Calculated properties

Q: What does r²SCAN+rVV10 give for the (103) facet of SrRh2Sb2 in I4/mmm, tetragonal?
A: The surface energy is 0.8 J/m2.

Task: estimate the r2SCAN result for the (011) surface of La2CuGaSi in Imm2.
Answer: surface energy 0.9 J/m2

Task: estimate the r2SCAN result for the (0001) facet of K2Pt7 in R-3m, rhombohedral.
Answer: surface energy 0.9 J/m2

Task: estimate the r2SCAN result for the (001) surface of SrIr2Ge2 in I4/mmm.
Answer: surface energy 0.9 J/m2

Q: What does r²SCAN+rVV10 give for the (110) facet of Ba2InSbSe5 in Cmc2_1, orthorhombic?
A: The surface energy is 0.6 J/m2.

Task: estimate the r²SCAN+rVV10 result for the (20-1) surface of NbAs2 in C2/m.
Answer: surface energy 1.3 J/m2

Q: What does r²SCAN+rVV10 give for the (010) facet of ScNbN2Br2 in P2/c, monoclinic?
A: The surface energy is 0.1 J/m2.

Q: What does PBE give for the (10-10) facet of hexagonal antiperovskite LiBa3N?
A: The surface energy is 0.2 J/m2.

Task: estimate the r2SCAN result for the (001) facet of CaUSi in P4/nmm, tetragonal.
Answer: surface energy 0.5 J/m2

Task: estimate the r2SCAN result for the (10-12) surface of Pd2TiAl in P63/mmc.
Answer: surface energy 1.7 J/m2

Q: What does r2SCAN give for the (0001) surface of Ni3As2Se2 in P-3m1 (no spin)?
A: The surface energy is 0.1 J/m2.

Q: What does r2SCAN give for the (012) facet of WFeP in Pnma, orthorhombic?
A: The surface energy is 2.0 J/m2.